{"compound": "HfMnO2S2", "space_group": "Cmmm", "system": "pressurized to 16 GPa", "method": "PBE", "average DOS within approximately ±0.2 eV of the Fermi level [states/eV per atom]": 0.135, "spin polarization near E_F [%]": 43.49, "maximum local spin moment [μ_B]": 2.666}
{"compound": "TiVO4", "space_group": "R-3m", "system": "constrained to the TiZrO4 lattice", "method": "BLYP", "average DOS within approximately ±0.2 eV of the Fermi level [states/eV per atom]": 0.593, "spin polarization near E_F [%]": 99.95, "maximum local spin moment [μ_B]": 1.099}
{"compound": "ZrOHCl", "space_group": "Pmm2", "method": "PBE", "average DOS within approximately ±0.2 eV of the Fermi level [states/eV per atom]": 0.581, "mean Fermi speed [10⁵ m/s]": 2.176}
{"compound": "PtCu2", "space_group": "P-3m1", "system": "constrained to the PtNi2 lattice", "method": "PBEsol", "average DOS within approximately ±0.2 eV of the Fermi level [states/eV per atom]": 0.358, "mean Fermi speed [10⁵ m/s]": 8.242}
{"compound": "Ti3C2", "space_group": "P63/mmc", "system": "pressurized to 8 GPa", "method": "PBE", "remark": "doubtful", "average DOS within approximately ±0.2 eV of the Fermi level [states/eV per atom]": 0.291}
{"compound": "RuSi", "space_group": "Fm-3m", "method": "SCAN", "remark": "doubtful", "average DOS within approximately ±0.2 eV of the Fermi level [states/eV per atom]": 0.315}
{"compound": "Ge2Ga2Te5", "space_group": "P-3m1", "method": "optB88-vdW", "remark": "doubtful", "average DOS within approximately ±0.2 eV of the Fermi level [states/eV per atom]": 0.424}
{"compound": "Bi2LuAlO6", "space_group": "P4/mmm", "system": "on the lattice of Bi2ScAlO6", "method": "r2SCAN", "average DOS within approximately ±0.2 eV of the Fermi level [states/eV per atom]": 0.108}